Q: What does DFT (r2SCAN) give for Sc2Fe3Al(10-10) surface [P63/mmc] (4.3 Å thick film)?
A: The magnetization M is 1.00 μB per atom.